HSE06 ΔSCF on r2SCAN+rVV10 geometries gives a Ga atom (in C2H6GaO; bonded to C and O, and to 2 O of the surface) of the adsorbed product of the step O-GaEt2* + H2O → O-GaEt(OH)* + C2H6 (earlier: GaEt3 binds at O-H and loses Et as C2H6) on OH-terminated amorphous InGaZnO4 (6.9 OH nm⁻²) (coverage 0.86 per nm²) (remark: not checked against measurements; one small patch, and a learned potential made the glass; the surface is metastable, as it has a lower form; the product may have lower forms) a core-level Ga 2p3/2 binding-energy shift (relative to Ga bonded to 3 C in gaseous GaEt3) of -0.34 eV.